First-principles data

According to LAK + Landauer transport, Ag at the Σ5 (001) twist grain boundary in bcc Mo (substituting for Mo, 1.01 solute atoms per nm²) (remark: the same calculation in r2SCAN missed its lab check on pure metals' clean boundaries; may not be converged) has an increase in resistance-area product over the clean boundary of 0 fΩ m², an area-normalized resistance of 1.19 fΩ m², a mean electron reflectance of 58.8 % and a Landauer conductance per unit area of 0.4933 ×10¹⁵ S/m².
According to r²SCAN + Landauer transport, the F-decorated Σ3(111)/[1$\bar{1}$0] coherent twin GB in fcc-Ir (substituted for Ir, areal solute concentration 5.21 atoms/nm²) (remark: this method missed its lab check on pure metals' clean boundaries; may not be converged) has an increase in resistance-area product over the clean boundary of 0.614 fΩ m², an area-normalized resistance of 0.712 fΩ m², a mean electron reflectance of 57.5 % and a Landauer conductance per unit area of 0.8066 ×10¹⁵ S/m².